Computed values

Ir(111), with a quarter layer of O in fcc hollows (2×2), C atom (bonded to 2 H, C and Ga; one of 3 alike) of intact adsorbed GaEt3, coverage 0.98 per nm²; RPBE ΔSCF on r2SCAN+rVV10 geometries (remark: its lab check passed, but had no case like this; at best metastable, as a reacted form is lower); C 1s XPS peak position on a Fermi-referenced binding-energy scale calibrated with one measured line 282.89 eV
bare Al(111), C atom (bonded to 2 O and C, and to Al of the surface) of intact adsorbed acetic acid, coverage 0.91 per nm²; PBEsol ΔSCF on r2SCAN+rVV10 geometries (remark: its lab check passed, but had no case like this); C 1s XPS peak position on a Fermi-referenced binding-energy scale calibrated with one measured line 286.64 eV
low-cristobalite SiO2 (101) facet terminated by single silanols at 4.9/nm², C atom (in C9H23HfN3; bonded to 3 H and C; one of 3 alike) of the adsorbed product of the step O-Hf(NEtMe)3* + H → O-Hf(NEtMe)2(NMeCHMe)* + H2 (earlier: Hf(NEtMe)4 binds at O-H and loses NEtMe as HNEtMe), coverage 0.61 per nm²; HSE06 ΔSCF on r2SCAN+rVV10 geometries (remark: its lab check passed, but had no case like this; the product may have lower forms); C 1s BE (vs. E_vac of the adsorbate-free surface, one-point calibration to experiment) 290.09 eV
H-terminated Si(100)-(2×1) (one H per dimer atom), C atom (in C2H6Ga; bonded to 3 H and Ga; one of 2 alike) of the adsorbed product of the step Si-H* + GaMe3 → Si-GaMe2* + CH4, coverage 0.85 per nm²; PBEsol ΔSCF on r2SCAN+rVV10 geometries (remark: its lab check passed, but had no case like this; the product may have lower forms); C 1s BE (vs. E_vac of the adsorbate-free surface, one-point calibration to experiment) 288.63 eV
clean NiSi(010) surface (indexed in Pnma with b as the shortest axis), C atom (in C2H5S; bonded to 3 H and C) of reacted EtSH (split into C2H5S (on Si) and H (on Si)), coverage 0.89 per nm²; PBEsol ΔSCF on r2SCAN+rVV10 geometries (remark: its lab check passed, but had no case like this; the thin slab distorts; the surface is metastable, as it has a lower form; other products may be lower); C 1s XPS peak position on a Fermi-referenced binding-energy scale calibrated with one measured line 285.12 eV
a-Al2O3 functionalized with OH at 7.2 groups/nm², C atom (bonded to 3 H and Si; one of 3 alike) of intact adsorbed SiMe3(OMe), coverage 0.90 per nm²; r2SCAN ΔSCF on r2SCAN+rVV10 geometries (remark: its lab check passed, but had no case like this; one small patch, and a learned potential made the glass; the surface is metastable, as it has a lower form); C 1s BE (vs. E_vac of the adsorbate-free surface, one-point calibration to experiment) 289.86 eV
bare Ru(0001) surface, C atom (in C2H4; bonded to 2 H and C, and to 2 Ru of the surface; one of 2 alike) of the adsorbed product of the step Et* → CH2=CH2* + H* (earlier: Et is adsorbed alone), coverage 0.99 per nm²; PBEsol ΔSCF on r2SCAN+rVV10 geometries (remark: the product may have lower forms); C 1s XPS peak position on a Fermi-referenced binding-energy scale calibrated with one measured line 284.42 eV
clean RuAl(110), C atom (in C14H17Ru; bonded to H and 2 C, and to 2 Ru of the surface) of reacted Ru(EtCp)2 (split into C14H17Ru (on Al and Ru) and H (on Ru)), coverage 1.00 per nm²; RPBE ΔSCF on r2SCAN+rVV10 geometries (remark: its lab check passed, but had no case like this; other products may be lower); C 1s XPS peak position on a Fermi-referenced binding-energy scale calibrated with one measured line 284.67 eV